Calculations on hafnium on the aluminum site paired with germanium on the aluminum site ($\mathrm{Hf_{Al}}$–$\mathrm{Ge_{Al}}$) in wurtzite aluminium nitride (charge -1, spin 1/2, about Cs symmetry, nucleus: Hf with 4 N at 2.00 to 2.23 Å and 1 Ge at 2.59 Å, part of the defect and with the most spin) with PBEsol on HSE06 geometries (remark: hardly checked against measurements for such a metal; the orbital term is left out, and may be large; the isotropic part lacks core polarization) yield an A$_{iso}$(¹⁷⁷Hf) of -10.7 MHz and a ¹⁷⁷Hf anisotropic hyperfine parameter b (A∥ = a + 2b) of -8.48 MHz.
Calculations on a surface O atom (bonded to 2 H and Ta; donating an H bond to Br; 2.0 Å below the adsorbate-free surface's top heavy atom) beside reacted HBr (split into Br (on Ta) and H (on O)) on non-crystalline Ta$_2$O$_5$ carrying 4.7 OH per nm² of surface (coverage 0.79 × 10¹⁴ cm⁻²) with r²SCAN ΔSCF on r²SCAN+rVV10 geometries (remark: its lab check passed, but had no case like this; one small patch, and a learned potential made the glass; the surface is metastable, as it has a lower form; other products may be lower) yield a BE(O 1s) relative to E$_{vac}$ of the surface prior to adsorption (single-line experimental calibration) of 538.63 eV, a binding energy offset of the oxygen 1s photoemission peak from the substrate's own peak of 3.40 eV, an initial-state contribution to the substrate-referenced oxygen 1s binding-energy shift of 1.47 eV and an O 1s final-state shift vs. the substrate line of 1.93 eV.
Calculations on wurtzite AlN with 8.33% Ca and 8.33% Hf on the cation sublattice ((0001) epitaxial film, biaxial strain of +2%, alloy modelled by one Al$_{40}$Ca$_4$Hf$_4$N$_{48}$ SQS, spatially uniform P reversal passing through hexagonal BN-like layers) with r²SCAN+rVV10 yield a mean distance moved by the anions relative to the cations of 1.043 Å and an average dynamical charge per anion along the switching path of -3.06 e.
Calculations on the etch step CCl4(g) → CCl (on 3 Ti) + 3 Cl (each on 3 Ti) (CCl4 breaking its C-Cl bond) on Ti-terminated TiN(111) surface, free of adsorbates (cell area 0.93 nm²) with rev-vdW-DF2//r²SCAN+rVV10 (remark: not checked against measurements; its electronic state is in doubt; r2SCAN+rVV10's magnetism here may be an artefact) yield an energy of reaction, separated reactants to product of -11.72 eV.
Calculations on a C atom (bonded to O and Cr, and to O of the surface) of intact adsorbed Cr(CO)6 on hydroxylated monoclinic HfO2(-111), with 2.3 terminal OH and 2.3 bridging OH per nm² (coverage 0.76 per nm²) with r²SCAN ΔSCF on r²SCAN+rVV10 geometries (remark: not checked against measurements; a bond of the surface opens) yield a C 1s initial-state CLS relative to the C bonded to O and Cr in the free Cr(CO)$_6$ molecule of 0.23 eV.
Calculations on a freestanding NW (wire axis ∥ [110], D = 1.18 nm) of Os$_2$Al$_3$ [I4/mmm] (35 atoms per unit cell, composition Al$_{21}$Os$_{14}$) with PBEsol on rescaled r²SCAN geometries (remark: partly reconstructed from the ideal cut; its moments gain little, and may vanish with more k-points) yield a Fermi-level DOS per atom of 0.531 states/(eV atom).
Calculations on antipolar orthorhombic (Pbca) ZrO2 with Y on 3.12% of the cation sites and H on 1.56% of the anion sites (stress-free, one quasi-random Zr31YO63H cell) with r²SCAN+rVV10 yield an effective coordination number (ECN) of H of 3.0 and a d$_{mean}$(H), bond length of 2.168 Å.
With r2SCAN, we obtain for an O atom (bonded to 2 Ga and 1 Zn; 3.84 Å from the defect) at an O vacancy (charge 0; the missing O was bonded to 1 Ga and 2 Zn; nearest metals Ga at 1.5 Å, Zn at 1.5 Å, Zn at 1.9 Å, Ga at 3.0 Å and Zn at 3.3 Å) in amorphous oxide of Ga and Zn in the atomic ratio 1:2 (remark: such values missed their lab check; a learned potential made the glass) a nuclear quadrupole coupling constant C_Q of ¹⁷O of 4.52 MHz and an asymmetry parameter of the nuclear quadrupole interaction of 0.53.